Calculated properties

When Mg on the Sc sublattice at the Σ5 (310)[001] symmetric tilt GB of Cu3Au-type Al3Sc (solute swapped for a Sc atom 2.2 Å from the plane of the boundary, one per 1.06 nm² of boundary area) is calculated with r2SCAN (remark: not checked against measurements), the solute binding energy relative to a substitutional site in bulk Al3Sc, negative if bound is -0.44 eV.